DFT results

MnRuBi3 (No. 65)
functional: MACE-MPA-0 (machine-learned potential)
remark: without LO-TO splitting
ω_max(Γ): 206 cm⁻¹

NiTeBr (No. 160), fixed RhTeBr cell
functional: HSE
net magnetization: 0.33 μB per atom

Mo2FeGaN (No. 123)
functional: GGA-PBEsol
elastic constant C13: 151.5 GPa
elastic constant C33: 412.8 GPa
elastic constant C44: 110.9 GPa
largest on-site spin moment: 1.378 μB
Poisson's ratio (Hill): 0.294
polycrystalline P-wave velocity: 6.850 km/s

Zn4Sb2S (No. 139)
functional: PET-MAD-S 1.6 (machine-learned potential)
remark: without LO-TO splitting
ω_max(Γ): 297 cm⁻¹

Cs2ZnSi (No. 63), (001) in-plane biaxial strain of -3%, no out-of-plane cell relaxation
functional: HSEsol+SOC
electron effective mass: 0.43 mₑ

Mg2PdAl (No. 194)
functional: HSE
remark: without LO-TO splitting
ω_max(Γ): 319 cm⁻¹

Sr4La4Sb3As (No. 38)
functional: r²SCAN
average DOS within approximately ±0.4 eV of the Fermi level: 0.593 states/eV per atom

C12H12Br2Cl2CuN2 (No. 2), biaxial ε∥ = -1.5%, (001) plane
functional: HSE06+D3
maximum first-shell bond length around hydrogen: 1.093 Å